Simulation summary

| Formula | System | Functional | Remark | Solution energy (taking up rock-salt LuN and giving off wurtzite AlN) [eV per Lu] |
|---|---|---|---|---|
| wurtzite AlN (0001) slab model (space group P63mc, 7 cation layers, no substrate) | p(2×2), +P face capped with 3 OH⁻ and −P face with 3 H⁺, 1 Lu on Al sites per 33 Å², dopants in the top cation layer of the −P face | LDA on r²SCAN+rVV10 geometries | not checked against measurements | 2.022 |